Hf2ZrVN4 (R3m), (11-20) surface, 7.9 Å film by v2-sregTM => vacuum work function 3.60 eV